DFT results

a-Al$_2$O$_3$ between tungsten (110) contacts, Al atom (bonded to 2 O at 1.80 to 1.85 Å, 3 W at 2.61 to 3.24 Å and 1 Al at 2.81 Å; 2.1 Å into the amorphous Al2O3 from the electrode's outer plane) in a stack by PBEsol ΔSCF on r2SCAN geometries (remark: atoms' shifts narrowly missed their lab check; one small model of the interface; the stack has a lower, rebuilt form; the oxide's binding energies are probably too high) => Fermi-level-referenced Al 2p binding energy (calibrated with one measured line) 73.38 eV
Ti$_3$AlC(001)/monoclinic HfO$_2$(001)/Ti$_3$AlC(001), added Al atom (bonded to 4 O at 1.77 to 1.82 Å; 2.8 Å into the monoclinic HfO2(001) from the electrode's outer plane) at Al on Hf's site (2.8 Å into the monoclinic HfO2(001) from the electrode's outer plane) in a stack by r2SCAN ΔSCF (remark: atoms' shifts narrowly missed their lab check; one small model of the interface; the stack's own moments are left out) => Fermi-level-referenced Al 2p binding energy (calibrated with one measured line) 75.30 eV
AlAs coherently grown on (001)-oriented GaAs, mean line of the regular Al atoms inside the AlAs in a stack by PBEsol ΔSCF on HSE06 geometries (remark: one small model of the interface) => Al 2p BE referenced to the GaAs VBM (calibrated to a single experimental peak) 73.80 eV
Al$_2$O$_3$-on-germanium system with (001) substrate orientation, mean line of the regular Al atoms inside the amorphous Al2O3 in a stack by HSE06 ΔSCF (remark: one small model of the interface) => Al 2p binding energy relative to the Ge valence band maximum, calibrated to one experimental peak 74.20 eV